First-principles data

With rev-vdW-DF2, we obtain for the elementary step AlHI* → AlH* + I* at the Al/Co-terminated (110) surface of CoAl an Al–I distance in the transition state, breaking bond of 2.73 Å, a TS imaginary mode frequency with a frozen slab (absolute value) of 41 cm^-1, a Bader charge on the adsorbate in the transition state (net) of 0.33 e and a ΔZPE‡ (forward) of -0.01 eV.
Calculations on the reaction Al(hfac)I2* → Al(hfac)I* + I* on Al-terminated θ-CuAl2(001) (hfac: hexafluoroacetylacetonate) with rev-vdW-DF2 (remark: an earlier saddle may be higher) yield an Al–I distance in the transition state, breaking bond of 4.37 Å, a TS imaginary mode frequency with a frozen slab (absolute value) of 11 cm^-1 and a ΔZPE‡ (forward) of 0.00 eV.